Calculated properties

## O-transfer step from adsorbed WOCl₂ to the W(110) surface, WOCl₂* → WCl₂* + O*
harmonic transition-state theory on rev-vdW-DF2 results
remark: this method missed its lab check on barriers; no saddle, as the path falls straight to the products
log₁₀ of the forward rate constant k_f (s⁻¹) at 200 °C: 8.7
log₁₀ of the forward rate constant k_f (s⁻¹) at 300 °C: 9.3
log₁₀ of the forward rate constant k_f (s⁻¹) at 400 °C: 9.7
log10 of the reverse rate coefficient in s⁻¹ per surface site at 300 °C, for unit coverages of the reacting species: 1.7

## bare Si(100), with buckled dimers (p(2×2)), C atom (bonded to 3 H and C; C-C 1.53 Å; one of 2 alike) of intact adsorbed AlEt3, coverage 0.85 per nm²
r2SCAN ΔSCF on r2SCAN+rVV10 geometries results
remark: not checked against measurements; at best metastable, as a reacted form is lower
C 1s XPS chemical shift vs. C bonded to 3 H and one C in gaseous triethylaluminium: -1.39 eV
initial-state part of the C 1s shift (relative to C bonded to 3 H and C in gaseous AlEt3): 0.37 eV
final-state (screening) part of the C 1s shift (relative to C bonded to 3 H and C in gaseous AlEt3): -1.76 eV

## a-In-Ga-Zn-O (In:Ga:Zn = 2:2:1) containing an H_i defect, mean across samples
r2SCAN + transition-state theory results
remark: a learned potential made the glass; the activation energy is too high, to judge by measurements
base-10 logarithm of the defect diffusivity in cm²/s at 100 °C in the +1 charge state: -17.9
base-10 logarithm of the defect diffusivity in cm²/s at 200 °C in the +1 charge state: -14.5
base-10 logarithm of the defect diffusivity in cm²/s at 300 °C in the +1 charge state: -12.2
base-10 logarithm of the defect diffusivity in cm²/s at 400 °C in the +1 charge state: -10.6

## silylation channel of the gas-phase MoO₂Cl₂ + SiHCl₃ reaction leading to MoO₂(SiCl₃)Cl + HCl
transition-state theory with Eckart tunneling on CCSD(T)//ωB97X-D3(BJ) results
remark: not checked against measurements; its basis overbinds saddles with such heavy atoms, so the barrier is probably too low
log10(k_∞/cm³ molecule⁻¹ s⁻¹) at 100 °C: -38.9
log10(k_∞/cm³ molecule⁻¹ s⁻¹) at 200 °C: -33.8
log10(k_∞/cm³ molecule⁻¹ s⁻¹) at 300 °C: -30.4
log10(k_∞/cm³ molecule⁻¹ s⁻¹) at 400 °C: -27.9

## Sr-deficient perovskite SrTiO₃ with 1 Sr-site vacancy and 2 Sr-site Nd per 4 f.u., lowest-energy config. found, stress = 0, SG Cm
r2SCAN+rVV10 results
remark: not checked against measurements; 4f levels left out
fractional contribution of oxygen to the valence band edge: 0.97
normalised weight w_Ti at the conduction band edge: 0.92
normalised weight w_O at the conduction band edge: 0.06

## the reaction Mo(N(CH3)2)2* + H* → Mo(N(CH3)2)* + HN(CH3)2* on Si-terminated Mo5Si3(110)
rev-vdW-DF2 results
remark: this method puts whole depositions too far uphill
energy change of the surface reaction, each species adsorbed on its own: 0.32 eV

## H-transfer step from adsorbed CH₂N to the Ru(0001) surface, CH₂N* → HCN* + H*
optB88-vdW//rev-vdW-DF2 results
remark: the same calculation in rev-vdW-DF2 missed its lab check
activation energy from the adsorbed reactant: 1.05 eV

## bare TiN (100) substrate, surface N atom (bonded to 5 Ti, and to Hf of the adsorbate; 0.1 Å above the adsorbate-free surface's top heavy atom) beside the adsorbed product of the step HfCp(NMe2)3 → Hf(C5H5)(NMe2)2* + NMe2*, surface coverage 0.86 nm⁻²
r2SCAN ΔSCF on r2SCAN+rVV10 geometries results
remark: its lab check passed, but had no case like this; the program warned about the relaxation's electronic state; the product may have lower forms
E_B(N 1s) (E_F = 0, calibrated to one experimental line): 397.61 eV
N 1s relative binding energy (substrate line set to zero): 0.39 eV
initial-state component of the N 1s binding energy shift with respect to the substrate line: 0.35 eV
final-state component of the N 1s CLS (referenced to the substrate line): 0.04 eV

## Hf₀.₅Zr₀.₅O₂, tetragonal, S.G. P42/nmc, 6.25% of cation sites occupied by Si, in-plane lattice fixed to the polar phase's (001) plane at 0% biaxial strain, most stable orientation of this phase, one Hf₁₅Zr₁₅Si₂O₆₄ special quasirandom structure
r2SCAN+rVV10 results
remark: the tetragonal cell is distorted, and is tetragonal only on average
Si effective coordination number: 4.0
average first-shell bond length of Si: 1.667 Å
Hf effective coordination number: 6.1
average first-shell bond length of Hf: 2.110 Å
Zr effective coordination number: 6.5
average first-shell bond length of Zr: 2.142 Å

## Mo(NH₂)Cl₃* dissociation to Mo(NH₂)Cl₂* and Cl* on the Mo/N termination of β-Mo₂N(001)
optB88-vdW//rev-vdW-DF2 results
remark: the same calculation in rev-vdW-DF2 missed its lab check
activation energy from the adsorbed reactant: 0.44 eV

## InGaZnO₄ (amorphous, low density, 5.24 g/cm³), O atom (bonded to 1 In, 1 Ga and 1 Zn; 3.66 Å from the defect) at interstitial H (charge -1; as a hydroxyl; nearest metals Ga at 2.6 Å, In at 2.7 Å, In at 2.7 Å, In at 2.9 Å and Zn at 3.0 Å)
r2SCAN results
remark: such values missed their lab check; a learned potential made the glass; metals trap two of the electrons, and in HSE06 such forms are almost never as stable as charge +1; includes a lasting rearrangement of the glass
NQCC C_Q for ¹⁷O: -5.43 MHz
asymmetry parameter of the nuclear quadrupole interaction: 0.76

## SiO2 on Si(001) under 1.5% biaxial tension, O atom (bonded to 2 Si at 1.62 Å with an angle of 148°; 5.5 Å into the amorphous SiO2 from the interface) in a stack
r2SCAN ΔSCF on HSE06 geometries results
remark: atoms' shifts narrowly missed their lab check; one small model of the interface
E_B − ⟨E_B⟩ for O 1s (average taken inside the amorphous SiO₂): 0.06 eV

## O vacancy near the interface of amorphous HfO₂ on monolayer WSe₂, 5.0 Å from interface 2 in a-HfO₂, coordinated by 3 Hf
r2SCAN+rVV10 results
remark: one site in one model; one charge is only metastable; the defect moves or rebonds away from this site; a lower structure may be missing; the same calculation in HSE06 missed its lab check
CTL (+2/+1) referenced to the VBM of single-layer WSe₂: 1.86 eV
CTL (+2/0) referenced to the VBM of single-layer WSe₂: 1.67 eV

## Ne–Lu pair (neutral atoms, isolated), lowest electronic state found, relative to the separated-atom limit
scalar-relativistic Hartree-Fock results
remark: not checked against measurements
E_int at R = 1.2 Å: 34.03 eV
E_int at R = 1.3 Å: 22.50 eV
E_int at R = 1.4 Å: 14.80 eV
E_int at R = 1.5 Å: 9.721 eV
E_int at R = 1.6 Å: 6.423 eV
E_int at R = 1.8 Å: 2.952 eV

## boron nitride (F4̄3m, No. 216), As_N at the (111) CTB, rotational twin, defect charge q = 0
r2SCAN results
remark: not checked against measurements
E_seg at the site nearest the fault plane, negative for binding: -0.173 eV
Δγ per 1% of sites (dilute random solution estimate): -1.3 mJ/m²

## tetragonal (P42/nmc) ZrO2 with Mg on 3.12% of the cation sites and compensating vacancies on 1.56% of the O sites, clamped to the polar phase's (111) plane at +1% biaxial strain, in its own lowest orientation, one quasi-random Zr31MgO63 cell
LDA results
remark: not checked against measurements
theoretical bandgap energy (counting any defect levels): 3.93 eV

## platinum dialuminide (Fm3̄m, No. 225), exactly stoichiometric
PBEsol + transition-state theory with r2SCAN vibrations results
remark: the same calculation in r2SCAN missed its lab check on diffusion in compounds; a lower path may exist
diffusion activation energy Q at 300 °C for net transport of entire formula units (not tracer diffusion): 2.87 eV
log10 of the mass-transport (not tracer) diffusion coefficient of whole formula units in cm²/s at 100 °C: -39.9
log10 of the mass-transport (not tracer) diffusion coefficient of whole formula units in cm²/s at 300 °C: -26.4
log10 of the mass-transport (not tracer) diffusion coefficient of whole formula units in cm²/s at 400 °C: -22.7

## amorphous In-Ga-Zn oxide (In:Ga:Zn = 10:1:1), O atom (neighbours In at 2.07 Å (which has 5 O), In at 2.14 Å (6 O), In at 2.15 Å (5 O), In at 2.19 Å (6 O)), defect-free, quenched sample 1, 1 eV broadening, energy scale calibrated to ZnO's measured peak
r2SCAN with a full core hole results
remark: such values missed their lab check; a learned potential made the glass
O K-edge absorption onset at a cross section of 0.25 Mb: 531.86 eV
centroid energy of the O K-edge absorption spectrum between 528 and 548 eV: 538.85 eV
1st peak energy in O K-XANES (of 4 peaks): 533.5 eV
energy position of oxygen K-edge XANES peak 2 of 4: 535.8 eV
O K-edge absorption peak energy (3rd of 4 peaks): 538.1 eV
photon energy of the 4th of 4 absorption maxima at the oxygen K edge: 540.9 eV

## 4H-carborundum, gold-on-silicon substitution, at the h site of Si, total magnetic moment 1 μ_B for q = -2 and 0 μ_B for q = -3
r2SCAN results
remark: such energies were too low in their lab check
vertical defect-to-conduction-band transition energy, initial charge -3: 0.49 eV
vertical photoluminescence energy for hole capture at charge -3: 2.11 eV
vertical absorption energy for exciting a valence band electron to the defect at charge -2: 2.59 eV

## the aqueous cleavage of the B-O bond of B(OH)2-OPO(OH)2 (a cluster model of borophosphosilicate glass) by acid hydrolysis with H3O⁺, 3 further explicit waters, etchant at 1 mol/L, associative path
ωB97M-V/C-PCM//B3LYP-D4 results
remark: this method missed its lab check; the change with temperature is unreliable; probably too high, as the hydronium must stay beside the bond
common logarithm of the transition-state theory (TST) rate per bond per second in 1 molar etchant at 80 °C: 3.1
common logarithm of the transition-state theory (TST) rate per bond per second in 1 molar etchant at 160 °C: 2.9

## α-aluminum(III) oxide (R3̄c, No. 167), oxygen–oxygen defect pair (Oᵢ–Oᵢ), charge -1, spin 1/2, about C1 symmetry, nucleus: O with 3 Al at 1.80 to 1.86 Å, 2.19 Å from the atom with the most spin
DD-PBE0 on HSE06 geometries results
remark: this charge is never the stable one
isotropic ¹⁷O hyperfine constant A_iso: -14.9 MHz
anisotropic part b of the ¹⁷O hyperfine interaction (A∥ = a_iso + 2b): -8.97 MHz
¹⁷O C_Q: 4.06 MHz
atomic spin population (Voronoi partitioning): 0.046 electrons

## β-Si₃N₄(0001) with surface group densities of 6.0 nm⁻² (OH) and 6.0 nm⁻² (NH), reaction N-H* + Hf(OtBu)4 → N-Hf(OtBu)3* + tBuOH (Hf(OtBu)4 = tetrakis(tert-butoxo)hafnium), 1.50 nm² periodic slab model
rev-vdW-DF2//r2SCAN+rVV10 results
remark: r2SCAN+rVV10 missed its lab check on barriers; a higher saddle may lie on the way; the slab has a lower form
energy barrier with respect to the adsorbed state: 1.67 eV
ΔE‡ relative to the separated reactants: 0.83 eV

## wurtzite gallium mononitride (P6₃mc, No. 186), nitrogen on the gallium site, charge 0, atom: N with 3 N at 1.55 Å, part of the defect
r2SCAN ΔSCF results
remark: such values missed their lab check
ΔE_B(N 1s) relative to the perfect crystal: 3.68 eV
initial-state contribution to the N 1s core-level shift relative to the perfect crystal: 3.43 eV
final-state relaxation contribution to the N 1s BE shift from the perfect-lattice value: 0.25 eV

## the gas-phase dissociative ionization e⁻ + AlMe3(C2H4) → AlMe3 + C2H4⁺ + 2 e⁻
CCSD(T)//ωB97X-D3(BJ) results
remark: not checked against measurements
0 K thermochemical threshold energy: 10.75 eV